Simulation summary

Within harmonic transition-state theory on r²SCAN+rVV10//rev-vdW-DF2, the reaction MoOCl4* → MoCl4* + O* on Mo(110) precovered with 10.7 H per nm² (1.12 nm² cell) (remark: the same calculation in rev-vdW-DF2 missed its lab check on clean surfaces' barriers; the layer rearranges into a higher form than its reference, and a lower one may exist; no saddle, as the path falls straight to the products; may be too fast, as any rise to the separated fragments isn't counted) is found to have a log10 of the probability of reaction per impinging gas molecule at 300 °C, provided the layer does not block it of 0.0.